Simulation summary

We ran PET-OMat-S (machine-learned potential) on Sc3ZrCu2 in P4/mmm (-2.4% biaxial strain in the (001) plane) and found that its lowest optical phonon frequency at Γ (imaginary shown as negative) is 91.45 1/cm.
When Y2MoAl3 in R-3m (on the lattice of Sc2MoAl3) is calculated with r2SCAN, the mean nearest-neighbour distance is 2.817 Å and the average nearest-neighbor distance at the 16-coordinate Y site is 3.171 Å.
We ran PBEsol on CdBe2S2Se in Imm2 (-0.8% uniaxial strain along [100]) (remark: without LO-TO splitting) and found that its highest-frequency Γ mode without LO–TO splitting is 563 1/cm.
When rhombohedral ZnO (zinc monoxide) in R3m (+4.5% strain along [0001], no Poisson relaxation) is calculated with r2SCAN, the mean nearest-neighbour distance is 2.002 Å, the smallest first-neighbour distance of zinc is 2.001 Å and the longest Zn bond length in the first coordination shell is 2.022 Å.
We ran HSE06 on NaAlAsH in P63mc (at 9 GPa) and found that its calculated Eg (direct) is 3.668 eV.
When monoclinic PtHf₂Se₃STe₂ in Cm is calculated with HSE06+D3(BJ), the calculated band-gap energy is 0.7 eV.
When NiCu in P-6m2 is calculated with PBEsol, the density of states N(E) averaged over approximately EF ± 0.2 eV is 0.898 states/eV per atom, the mean Fermi speed is 3.286 10⁵ m/s, the orientationally averaged unscreened plasma frequency is 5.469 eV, the ħω_p,ab is 5.855 eV, the c-axis Drude plasma frequency is 4.603 eV and the ⟨ρλ⟩ (orientational average) is 6.720 10⁻¹⁶ Ω m².
We ran WC on trigonal K₃ClBr₂ in P3̄m1 and found that its calculated Eg (direct) is 4.508 eV.
We ran r2SCAN on Cs2MgH4 in I4/mmm (-2.4% biaxial strain in the (100) plane) and found that its E(ε) − E(0) is 2.680 meV per atom and its mean biaxial stress (tension positive) is -0.969 GPa.
When Mg3HgO4 in Pmmm is calculated with SevenNet-0 (machine-learned potential), the formation energy from the elements is -2.0 eV/atom.
We ran HSE06 on orthorhombic Al₅N₂P₃ in Imm2 and found that its conduction-band effective mass is 0.40 m_e.
When tetragonal MgIn₂Te₄ (magnesium indium telluride) in P4̄2m is calculated with PET-OMat-S (machine-learned potential), the compression modulus is 22 GPa.
When rhombohedral SnPbSSe in R3m is calculated with PBEsol, the formation energy from the elements is -0.5 eV/atom.
We ran PBEsol on Zn3AsClI2 in Pm and found that its directionally averaged hole effective mass (harmonic mean) is 0.277 m_e, its isotropic shear modulus μ (Hill approximation) is 12.63 GPa, its Young's modulus E in the Hill approximation is 33.19 GPa, its Poisson's ratio from the Hill-averaged bulk and shear moduli is 0.314, its longitudinal wave velocity of the polycrystalline aggregate is 3.137 km s⁻¹ and its shear sound speed (polycrystalline) is 1.634 km s⁻¹.
When hexagonal ScMg₆Ca in P6̄m2 is calculated with LDA (remark: doubtful: it includes the strain energy of another functional's geometry), the formation energy from the elements is 0.0 eV/atom.
When rhombohedral TaLaCa₂O₆ in R3̄ is calculated with DD-RSH-CAM+SOC, the calculated band-gap energy is 6.7 eV.